{"formula": "vacancy-compensated La-doped Hf0.5Zr0.5O2 in the antipolar Pbca structure, 12.5% La on cation sites, 3.12% V_O on O sites", "case": "clamped to the polar phase's (111) plane at 0% biaxial strain, in its own lowest orientation, one quasi-random Hf14Zr14La4O62 cell", "xc": "r²SCAN+rVV10", "remark": "not checked against measurements", "energy referenced to the polar Pca21 film [meV per formula unit]": -1.5}
{"formula": "monoclinic (P21/c) Hf0.5Zr0.5O2 with uncompensated vacancies on 1.56% of the O sites", "case": "clamped to the polar phase's (111) plane at 0% biaxial strain, in its own lowest orientation, one quasi-random Hf16Zr16O63 cell", "xc": "r2SCAN", "remark": "not checked against measurements; the monoclinic phase is strongly distorted", "energy referenced to the polar Pca21 film [meV per formula unit]": 31.8}
{"formula": "monoclinic ZrO2, space group P21/c, with Al on 6.25% and Ta on 6.25% of cation sites", "case": "clamped to the polar phase's (001) plane at -2% biaxial strain, in its own lowest orientation, one quasi-random Zr28Al2Ta2O64 cell", "xc": "LDA", "remark": "not checked against measurements", "energy referenced to the polar Pca21 film [meV per formula unit]": -34.9}
{"formula": "monoclinic (P21/c) ZrO2 with Zn on 3.12% of the cation sites and compensating vacancies on 1.56% of the O sites", "case": "clamped to the polar phase's (001) plane at 0% biaxial strain, in its own lowest orientation, one quasi-random Zr31ZnO63 cell", "xc": "r2SCAN", "remark": "not checked against measurements", "energy referenced to the polar Pca21 film [meV per formula unit]": -42.6}
{"formula": "In-substituted m-phase HfO2 (P21/c) with an In cation fraction of 6.25% and a compensating O-vacancy fraction of 1.56%", "case": "clamped to the polar phase's (001) plane at 0% biaxial strain, in its own lowest orientation, one quasi-random Hf30In2O63 cell", "xc": "r2SCAN", "remark": "not checked against measurements", "energy referenced to the polar Pca21 film [meV per formula unit]": -50.6}
{"formula": "tetragonal P42/nmc HfO2 with Gd substituting 6.25% of the cation sites and charge-compensating vacancies on 1.56% of the O sites", "case": "clamped to the polar phase's (111) plane at +1% biaxial strain, in its own lowest orientation, one quasi-random Hf30Gd2O63 cell", "xc": "r2SCAN", "remark": "the same calculation in r2SCAN+rVV10 missed its lab check; the tetragonal cell is distorted, and is tetragonal only on average", "energy referenced to the polar Pca21 film [meV per formula unit]": 28.6}
{"formula": "Be-substituted m-phase HfO2 (P21/c) with a Be cation fraction of 3.12% and a compensating O-vacancy fraction of 1.56%", "case": "clamped to the polar phase's (111) plane at 0% biaxial strain, in its own lowest orientation, one quasi-random Hf31BeO63 cell", "xc": "r²SCAN+rVV10", "remark": "not checked against measurements; the monoclinic phase is strongly distorted", "energy referenced to the polar Pca21 film [meV per formula unit]": 31.8}
{"formula": "tetragonal (P42/nmc) Hf0.5Zr0.5O2 with Gd on 12.5% of the cation sites and compensating vacancies on 3.12% of the O sites", "case": "clamped to the polar phase's (111) plane at +2% biaxial strain, in its own lowest orientation, one quasi-random Hf14Zr14Gd4O62 cell", "xc": "r²SCAN+rVV10", "remark": "this method missed its lab check; the polar phase is strongly distorted; the tetragonal cell is distorted, and is tetragonal only on average", "energy referenced to the polar Pca21 film [meV per formula unit]": -21.0}
{"formula": "antipolar orthorhombic (Pbca) ZrO2 with Ce on 6.25% of the cation sites", "case": "clamped to the polar phase's (111) plane at +1% biaxial strain, in its own lowest orientation, one quasi-random Zr30Ce2O64 cell", "xc": "HSE06 on r²SCAN+rVV10 geometries", "remark": "not checked against measurements", "energy referenced to the polar Pca21 film [meV per formula unit]": 0.7}
{"formula": "polar orthorhombic (Pca21) Hf0.5Zr0.5O2 with Er on 6.25% of the cation sites and compensating vacancies on 1.56% of the O sites", "case": "clamped to the polar phase's (111) plane at 0% biaxial strain, in its own lowest orientation, one quasi-random Hf15Zr15Er2O63 cell", "xc": "r2SCAN", "remark": "not checked against measurements", "energy referenced to the polar Pca21 film [meV per formula unit]": 0.0}
{"formula": "tetragonal P42/nmc HfO2 with Sc substituting 6.25% of the cation sites and charge-compensating vacancies on 1.56% of the O sites", "case": "clamped to the polar phase's (001) plane at -1% biaxial strain, in its own lowest orientation, one quasi-random Hf30Sc2O63 cell", "xc": "r2SCAN", "remark": "the same calculation in r2SCAN+rVV10 missed its lab check", "energy referenced to the polar Pca21 film [meV per formula unit]": 62.3}
{"formula": "antipolar orthorhombic (Pbca) ZrO2 with Sn on 6.25% of the cation sites", "case": "clamped to the polar phase's (111) plane at 0% biaxial strain, in its own lowest orientation, one quasi-random Zr30Sn2O64 cell", "xc": "r²SCAN+rVV10", "remark": "not checked against measurements", "energy referenced to the polar Pca21 film [meV per formula unit]": -11.5}